DFT results

Crystal, Symmetry, Method, Energy of formation [eV/atom], experimental value
Rb₂O₂, No. 71, r²SCAN+rVV10, -1.18, formation enthalpy -472 kJ/mol (298 K)
delafossite CuRhO₂, -, r²SCAN+U+rVV10, -0.86, -
Sr₂PdO₄, No. 139, r2SCAN meta-GGA, -2.01, -
In₂Te, No. 164, r2SCAN meta-GGA, -0.28, In2Te (phase not stated): formation enthalpy -19 kcal/mol (298 K)
NbCoRu₂, No. 38, r2SCAN meta-GGA, -0.08, -
YZnPO, P4/nmm, HSE06 hybrid DFT, -1.97, -
Gd₂O₂Te, No. 139, r2SCAN meta-GGA, -3.20, -
Sc₅SiSe₅, No. 8, r2SCAN meta-GGA, -1.71, -
Ca3Ir4Ge4, I-43m, r2SCAN meta-GGA, -0.75, -
Bi₂Sn₃Te₂S₄, No. 166, r²SCAN+rVV10, -0.38, -
TaNb₂C₂, No. 15, r2SCAN meta-GGA, -0.64, -
ordered Mg₀.₅Zn₀.₅SiP₂, No. 82, r²SCAN+rVV10, -0.44, -